Computed values

HfTaSe<sub>4</sub>, freestanding sheet, uniaxially strained in-plane by -1%, normal to a shortest lattice vector
functional: PBE
work function: 4.82 eV

HfPtSe<sub>3</sub>Te, freestanding sheet
functional: PBEsol
remark: doubtful
work function: 4.51 eV